Simulation summary

compound  system  method  shortest Zn-Al distance from the solute [Å]  shortest Zn-Rh distance from the solute [Å]  Bader charge of the Zn solute [e]  Voronoi volume of the Zn solute [Å³]
Zn substituting for Al at the Σ3 (112)[1-10] symmetric tilt grain boundary in CsCl-type RhAl  most stable site, one solute atom per 0.87 nm²  DFT-r2SCAN  2.59  2.59  0.29  13.9